DFT results

HSE06 gives interstitial F in a stack of amorphous Al2O3 between Ru(0001) electrodes (3.5 Å inside the electrode from interface 2, 10.5×10¹³ per cm²) (remark: one site in one model; run without spin; only its sign was checked against measurements) an electron Schottky barrier shift (positive if the effective work function rises) of -0.06 eV.

GGA-PBEsol predicts that H_O in an amorphous HfO₂/amorphous SiO₂ stack between TiN(001) electrodes with 1.7 excess O per nm² (2.1 Å from the electrode's outer plane at interface 2 (with the amorphous SiO2), at a site bonded to 1 Si + 1 Ti, 8.6×10¹³ per cm²) (remark: one site in one model; only its sign was checked against measurements) has an electron Schottky barrier shift (positive if the effective work function rises) of -0.12 eV.

GGA-PBEsol gives substitutional Cl_O in the a-ZrO₂-based stack between TiN(001) electrodes, O excess 5.2 nm⁻² (2.1 Å from the electrode's outer plane at interface 1, at a site bonded to 1 Ti + 2 Zr, 8.6×10¹³ per cm²) (remark: one site in one model; includes a wider rearrangement of the stack; another form of the defect shifts it differently; only its sign was checked against measurements) an electron Schottky barrier shift (positive if the effective work function rises) of -0.31 eV.

GGA-PBEsol predicts that Y on Hf's site in a stack of monoclinic HfO2(010) between TiN(001) electrodes with 3.7 more O per nm² (2.8 Å from the electrode's outer plane at interface 1, at a site bonded to 6 O, 9.4×10¹³ per cm²) (remark: one site in one model; only its sign was checked against measurements) has an electron Schottky barrier shift (positive if the effective work function rises) of 0.19 eV.